Calculated properties

romarchite (tin monoxide), -3.6% (001) biaxial strain
functional: PBE+D3(BJ)
strain normal to the (001) plane: 1.910 %

PbGe4 (I-4m2), +3.6% biaxial strain in the (001) plane
functional: PBEsol
strain normal to the (001) plane: -3.424 %

Fe₂Ni₃Pt₃ (P4mm, #99), +2% (001) biaxial strain
functional: PBEsol
strain normal to the (001) plane: -2.607 %

rutile-type tungsten dioxide, -1.2% (001) biaxial strain
functional: PBEsol
strain normal to the (001) plane: 0.847 %

F₅Li₃Na₂ (I4/mmm, #139), +1.5% (001) biaxial strain
functional: PBEsol
strain normal to the (001) plane: -0.780 %

Si₃TiV₄ (I4/mcm, #140), -1.2% (001) biaxial strain
functional: r2SCAN
strain normal to the (001) plane: 0.871 %

MgO₅Zn₄ (I-4, #82), -2% (001) biaxial strain
functional: PBEsol
strain normal to the (001) plane: 2.962 %

sodium iron arsenide (P4/nmm, #129), -2% (001) biaxial strain
functional: PBE
strain normal to the (001) plane: 1.975 %

NdPd₂Si₂ (I4/mmm, #139), +1.6% (001) biaxial strain
functional: PBEsol
strain normal to the (001) plane: -1.573 %

Ag₂Al₉Cu (P4/mmm, #123), +0.8% (001) biaxial strain
functional: r2SCAN
strain normal to the (001) plane: -0.661 %

HfO₆Sr₂Ti (I4/m, #87), -1.5% (001) biaxial strain
functional: PBEsol
strain normal to the (001) plane: 0.983 %

Ruddlesden–Popper potassium tetrafluoronickelate(II), -1.2% (001) biaxial strain
functional: PBEsol
strain normal to the (001) plane: 0.733 %

MoCoNiSi6 (I4mm), +3% biaxial strain in the (001) plane
functional: PBE
strain normal to the (001) plane: -2.741 %

O₆SnSr₂Zr (P4/m, #83), -1% (001) biaxial strain
functional: PBEsol
strain normal to the (001) plane: 0.607 %

Cu2TlTe2 (I4/mmm), +0.5% biaxial strain in the (001) plane
functional: PBE
strain normal to the (001) plane: -0.472 %

HfZrO4 (P-4m2), +4.5% biaxial strain in the (001) plane
functional: PBEsol
strain normal to the (001) plane: -1.434 %

In₂MnSnTe₄ (I-42m, #121), -0.8% (001) biaxial strain
functional: PBEsol
strain normal to the (001) plane: 0.746 %

FeNi₃Pt₂ (P4/mmm, #123), -2% (001) biaxial strain
functional: PBEsol
strain normal to the (001) plane: 2.561 %

GeNi₂Pt₂Si₃ (P4mm, #99), +2% (001) biaxial strain
functional: PBE
strain normal to the (001) plane: -1.348 %

CaO₆Ru₂Sr (I-42m, #121), -2.4% (001) biaxial strain
functional: PBE
strain normal to the (001) plane: 1.934 %

Ba₂O₆TiZr (P4/mmm, #123), +1% (001) biaxial strain
functional: PBE
strain normal to the (001) plane: -0.616 %

tetragonal CsO2 (I4/mmm), -3.6% biaxial strain in the (001) plane
functional: PBEsol
strain normal to the (001) plane: 0.682 %

BaCaF₄ (P4/mmm, #123), +1% (001) biaxial strain
functional: r2SCAN
strain normal to the (001) plane: -0.706 %

IrRh (P4/mmm), -0.75% biaxial strain in the (001) plane
functional: PBE
strain normal to the (001) plane: 0.617 %